Calculated properties

According to PBEsol ΔSCF on r2SCAN+rVV10 geometries, a C atom (in C5HF6O2; bonded to O and 2 C, and to N of the surface; one of 2 alike) of reacted hexafluoroacetylacetone (enol) (split into C5HF6O2 (on N and Si) and H (on N)) on bare β-Si3N4 (0001) surface (areal coverage of 0.67 per square nanometer) (remark: not checked against measurements; the surface is metastable, as it has a lower form; other products may be lower) has a core-level C 1s binding-energy shift (relative to C bonded to O and 2 C in gaseous Hhfac, a mean over 2 such atoms) of -0.62 eV.
According to GGA-PBEsol, diffusion of the pair of substitutional C and a vacancy on Si sites along the (131) twin boundary in C54 TiSi2 (a, b, c in order of increasing length) (remark: not checked against measurements) has a point-defect segregation energy from bulk TiSi2 (negative if exothermic) of -1.49 eV.
According to r2SCAN on HSE06 geometries, F on O's site next to Mg on Ga's site in β-Ga2O3 (space group C2/m) (charge +1, spin 1/2, on the O site with 3 Ga at a mean 1.91 Å and the Ga site with 6 O at a mean 2.00 Å, about C1 symmetry, nucleus: O with 2 Ga at 1.82 Å and 1 Mg at 1.96 Å, 2.84 Å from the atom with the most spin) has a ¹⁷O quadrupolar coupling constant CQ of 4.94 MHz and a Voronoi spin population of the atom of 0.060 electrons.
At the HSE06-D3(BJ)//r2SCAN+rVV10 level, the etch step (*Ge)2(*GeBr)GeBr + F2(g) → (*Ge)2GeBrF + *GeBrF (F2 breaking the Ge-Ge dimer bond) on dimerized Ge(100)-(2×1) with one terminal Ge-Br bond per dimer atom (periodic slab with a lateral area of 1.28 nm²) (remark: its k-points omit Γ, so the gap may be too wide) shows a theoretical band gap of the thin slab before the reaction step, including surface states of 1.64 eV, a highest occupied level of the slab relative to the vacuum level before reaction of -6.29 eV, a slab conduction band minimum (CBM) including surface states, relative to vacuum, before reaction of -4.66 eV, a theoretical Eg (thin slab with surface states, after the step, any gaseous product desorbed) of 1.62 eV, a slab HOMO energy vs. vacuum after reaction, with any gas-phase product removed of -6.34 eV and a lowest unoccupied eigenvalue of the reacted slab, referenced to the vacuum level, with no gas-phase products present of -4.72 eV.
According to one-shot HSE06 on r2SCAN+rVV10 orbitals and geometries, a P-3m1 hexagonal La2O3 (0001) film, free-standing, 4 cation layers (indexed on a 3.9 × 3.9 × 6.1 Å cell, 2×2 supercell, 2 extra O per face bound as peroxide, per 53 Å² cell) (remark: this method missed its lab check; the k-mesh can miss a band edge) has a bulk-referenced ionization potential (average of the two surfaces) of 6.22 eV.
At the GGA-PBEsol level, the band of the symmetric Zn-C stretch of CH3 bonded to two Zn (one mode per cell) at the reacting site after the step AlMe2* → AlMe* + Me* (earlier: AlMe3 monomer dissociates at its bond to Me) on bare a-InGaZnO4 (amorphous InGaZnO4) surface (lateral cell size 1.2 nm²) (remark: such values missed their lab check in r2SCAN+rVV10; one small patch, and a learned potential made the glass; the product may have lower forms) shows a harmonic normal-mode frequency of 458 cm^-1.
At the optB88-vdW//rev-vdW-DF2 level, H abstraction, Mo((CH3)3CN)2(N(CH3)2)2(ads) → Mo((CH3)3CN)2(CH3NCH2)(N(CH3)2)(ads) + H(ads), on Mo(110) with 14.3 Si atoms/nm² preadsorbed (simulation cell of 1.75 nm² in the surface plane) (remark: this method puts whole depositions too far uphill; an adsorbed state may be short-lived; the surface itself rearranges) shows a surface reaction energy ΔE, each adsorbate in its own cell of -0.38 eV.
At the r2SCAN on HSE06 geometries level, a substitutional Co impurity at the Al site (Co(Al)) in aluminum nitride (charge 0, spin 2, about Cs symmetry, nucleus: Co with 4 N at 1.93 to 1.96 Å, part of the defect and with the most spin) (remark: transition-metal guests' couplings missed their lab check; the orbital term is left out, and may be large; in a test radical the isotropic part was over 25% off the all-electron value) shows a one-third of the trace of the ⁵⁹Co hyperfine tensor of -101 MHz and a b(⁵⁹Co) (defined by A∥ = a + 2b) of 39.4 MHz.